First-principles data

[r²SCAN] Ru (space group P63/mmc), Pt on Ru's site at the top of the slip by 1/3[-12-10] on (10-10) (remark: not checked against measurements; the reference site may not be converged): ΔE_seg (site adjacent to the fault plane, nearest position, negative = segregation favored) = -0.240 eV
[r²SCAN] SiC (space group P6_3mc, No. 186), silicon occupying the carbon site at a single Shockley fault with (4,2) stacking on the (0001) plane, 6H polytype, Zhdanov notation read towards the Si face, charge state 0 (remark: not checked against measurements): ΔE_seg (site adjacent to the fault plane, nearest position, negative = segregation favored) = 0.000 eV